Within DFT-PBEsol, an AgSc2Zr2(110) slab in I4/mmm, no. 139 (thickness t = 4.5 Å) is found to have a calculated band-gap energy of 0.00 eV.
Within evGW0@r2SCAN, Mg2Al3GaO8 in Cm is found to have a calculated band-gap energy of 7.12 eV.
an Al3As2InN2(11-20) slab in P3m1, no. 156 (thickness t = 9.1 Å) was studied in HSE12s, where its calculated band-gap energy equals 0.83 eV.
Within DFT-r2SCAN, a CuSr2(101) slab in I4/mcm, no. 140 (thickness t = 12.9 Å) is found to have a calculated band-gap energy of 0.00 eV.
Within BEEF-vdW, TiZn6 in R-3m, no. 166 is found to have a calculated band-gap energy of 0.00 eV.
A (11-20) slab of IrKS2 (slab thickness of about 11 Å, surface indexed in the ordered cell) was studied in DFT-PBEsol, where its calculated band-gap energy equals 0.41 eV.
Within DFT-HSE06, a FeLaSi2(100) slab in Cmcm, no. 63 (thickness t = 10.3 Å) is found to have a calculated band-gap energy of 0.00 eV.
Within HSE06+D3, a two-dimensional crystal of C2F6MgO6S2 in R-3, no. 148 (1-layer) is found to have a calculated band-gap energy of 8.85 eV.
The (11-20) surface of Ti2RhN in R-3m (5.8 Å film) was studied in DFT-HSE06, where its calculated band-gap energy equals 0.00 eV.
Within DFT-HSE06, a cubic barium fluoride(110) slab (thickness t = 4.3 Å) is found to have a calculated band-gap energy of 7.52 eV. When bulk BaF2 (cubic fluorite, Fm-3m) is measured, the band gap is 11.0 eV.
a Ni2Si2TiW(010) slab in P21/m, no. 11 (thickness t = 3.6 Å) was studied in DFT-HSE06, where its calculated band-gap energy equals 0.00 eV.
Within DFT-r2SCAN, HfV5 in P2/m, no. 10 is found to have a calculated band-gap energy of 0.00 eV.